First-principles data

Compound, Space group, Case, Functional, Remark, Result
kotoite (Mg3(BO3)2), -, substitutional Si on the B site, DD-RSH-CAM, -, (+/-) transition level above the valence band 7.19 eV; (+/-) transition level below the conduction band 2.51 eV
Ba2BiSbO6, #12, "vacant O site, site 4i at 0.27 0 0.21", r2SCAN with HSE06 band edges, -, (2+/0) transition level above the valence band 1.46 eV; (2+/0) transition level below the conduction band 1.35 eV; (0/-) acceptor level above the valence band 2.68 eV; (0/-) acceptor level below the conduction band 0.13 eV; (-/2-) double acceptor level above the valence band 2.75 eV; (-/2-) double acceptor level below the conduction band 0.06 eV
monoclinic HfO2, #14, defect pair of substitutional Al on the Hf site and an interstitial Cu atom, HSE06, -, (0/2-) transition level above the valence band 5.26 eV; (0/2-) transition level below the conduction band 0.43 eV
Cd2(SO4)(OH)2, #15, O self-interstitial, DD-RSH-CAM, -, (2+/+) double donor level above the valence band 1.26 eV; (2+/+) double donor level below the conduction band 5.65 eV; (+/0) donor level above the valence band 2.77 eV; (+/0) donor level below the conduction band 4.15 eV; (0/2-) transition level above the valence band 5.23 eV; (0/2-) transition level below the conduction band 1.68 eV
CaZn(CO3)2, #148, interstitial H atom, r2SCAN with HSE06 band edges, -, (+/-) transition level above the valence band 3.17 eV; (+/-) transition level below the conduction band 3.01 eV
monoclinic ZrO2, #14, defect pair of substitutional Ca on the Zr site and substitutional Y on the Zr site, r2SCAN, the host may rearrange around Ca_Zr–Y_Zr(0); the host may rearrange around Ca_Zr–Y_Zr(-1), (0/-) acceptor level above the valence band 0.22 eV
ZnAs2, #14, "substitutional Si on the As site, site 4e at 0.39 0.58 0.72", r2SCAN with HSE06 band edges, -, (0/-) acceptor level above the valence band 0.03 eV; (0/-) acceptor level below the conduction band 0.88 eV
BaAg2SnSe4, #23, Ag-on-Ba antisite, r2SCAN+rVV10 with HSE06 band edges, -, (0/-) acceptor level above the valence band 0.03 eV; (0/-) acceptor level below the conduction band 0.83 eV